Calculated properties

DFT (r2SCAN) run on AlN₄NbW₂ in Pm, neutral V_N (site 2 of 4), 32-atom cell, from the pure elements finished: defect formation energy = 1.56 eV
DFT (r2SCAN) run on AsLa₈Si₅ in I4̄, neutral V_La (site 2 of 2), 28-atom cell, from the pure elements finished: defect formation energy = 2.93 eV